First-principles data

Formula, System, Theory, Remark, Transition level below conduction band (+1/-1) [eV]
single Cl-for-O substitution in a low-density model of amorphous InGaZnO4 at 5.53 g/cm³, "O site originally coordinated by Ga (1.86 Å), Zn (1.96 Å) and In (2.11 Å)", DD-PBE0, a learned potential made the glass; not checked against measurements; one site in one model, 0.16